Simulation summary

[rev-vdW-DF2] the reaction Rh(EtCp)* → Rh* + (EtCp)* on Rh(111) (remark: DFT didn't follow the whole path): transition-state Rh–C bond length for the bond being broken = 2.15 angstrom, absolute value of the transition-state imaginary frequency, frozen slab = 109 cm^-1, total net Bader charge of the adsorbed species in the TS geometry = -0.09 e, ZPE(TS) − ZPE(reactant state) = -0.11 eV